DFT results

* ZrRuSi₂ (Pmn2₁, #31): DFT (PBEsol) atomic volume 15.0 A^3/atom
* LiMg₂Hg (Fm-3m, #225), lattice parameters set to LiMg₂Tl values: DFT (PBE) mean density of states in a window of roughly ±0.2 eV centred on E_F 0.270 states/eV per atom, average Fermi velocity 10.96 10⁵ m/s